DFT results

HfTi3Fe4 [P4/mmm] | r2SCAN meta-GGA | magnetization M: 0.00 Bohr magnetons per atom
C13H12CuN2O8 [P-1] | r2SCAN+rVV10 | magnetization M: 0.00 Bohr magnetons per atom
CoFe5 [P4/mmm] | r2SCAN meta-GGA | magnetization M: 2.52 Bohr magnetons per atom
Li2NiP4O12 [Cc] | r2SCAN+U | magnetization M: 0.11 Bohr magnetons per atom
IrRhMnZr [F-43m] | r2SCAN meta-GGA | magnetization M: 1.25 Bohr magnetons per atom
NiSiF6·6H2O [R-3] | r2SCAN+U+rVV10 | magnetization M: 0.08 Bohr magnetons per atom
AgFeSe2O8 [C2/m] | r2SCAN+U | magnetization M: 0.00 Bohr magnetons per atom
Nb6EuK2F18 [R-3] | r2SCAN meta-GGA | magnetization M: 0.26 Bohr magnetons per atom
IrTi3Se6 [R-3] | r2SCAN meta-GGA | magnetization M: 0.00 Bohr magnetons per atom
ScRb2Te3O12 [R-3m] | r2SCAN meta-GGA | magnetization M: 0.06 Bohr magnetons per atom
PaCrCoO6 [P-1] | r2SCAN+U | magnetization M: 0.44 Bohr magnetons per atom
CrLiAs2O7 [C2] | r2SCAN+U | magnetization M: 0.00 Bohr magnetons per atom
Fe2CoSe4 [Cm] | r2SCAN meta-GGA | magnetization M: 0.15 Bohr magnetons per atom
Sc2Y2Ge2N [I4/mmm] | r2SCAN meta-GGA | magnetization M: 0.12 Bohr magnetons per atom
CrScB4 [Pbam] | r2SCAN meta-GGA | magnetization M: 0.00 Bohr magnetons per atom
Sr4TiRuO8 [Cmmm] | r2SCAN meta-GGA | magnetization M: 0.00 Bohr magnetons per atom
NpUCs2S4 [P2/m] | r2SCAN+rVV10 | magnetization M: 0.00 Bohr magnetons per atom
Ti6MnAs2 [P-62m] | r2SCAN meta-GGA | magnetization M: 0.39 Bohr magnetons per atom
Rb2VCl4F2 [C2/m] | r2SCAN+U+rVV10 | magnetization M: 0.00 Bohr magnetons per atom
Ag2EuCsTe4 [P4mm] | r2SCAN+rVV10 | magnetization M: 0.83 Bohr magnetons per atom
InCo2Zr6 [Immm] | r2SCAN meta-GGA | magnetization M: 0.00 Bohr magnetons per atom
CrCoNiO4 [P4_1] | r2SCAN+U | magnetization M: 0.14 Bohr magnetons per atom
MnK2CsH6 [I4/mmm] | r2SCAN meta-GGA | magnetization M: 0.00 Bohr magnetons per atom
HfMnCuS4 [Imma] | r2SCAN meta-GGA | magnetization M: 0.00 Bohr magnetons per atom
PtPdMnSc [Pmmm] | r2SCAN meta-GGA | magnetization M: 0.00 Bohr magnetons per atom
SrYB2O6 [R-3] | r2SCAN meta-GGA | magnetization M: 0.10 Bohr magnetons per atom
CsRbCuBr4 [P21/m] | r2SCAN+rVV10 | magnetization M: 0.00 Bohr magnetons per atom
VY3O6 [R-3] | r2SCAN+U | magnetization M: 0.20 Bohr magnetons per atom
IrRh2MgO6 [R3] | r2SCAN meta-GGA | magnetization M: 0.00 Bohr magnetons per atom
CoHgCl4 [P-42c] | r2SCAN+U+rVV10 | magnetization M: 0.50 Bohr magnetons per atom
AlCu4Ti [Cmmm] | r2SCAN meta-GGA | magnetization M: 0.00 Bohr magnetons per atom
Zn2Co3Fe [Cmmm] | r2SCAN meta-GGA | magnetization M: 0.00 Bohr magnetons per atom